Task: estimate the r2SCAN+rVV10 result for bare Ag(111) following hydrogen adsorption, 6.9 × 10¹⁴ cm⁻² H added (0.86 nm² cell) (remark: from a provisional projection).
Answer: mean ICOHP of the intact Ag–Ag back bonds before modification, for surface Ag bonded to 2 H of the added atoms -0.62 eV and ICOHP_avg,after of retained Ag–Ag back bonds for surface Ag coordinated by 2 added H -0.53 eV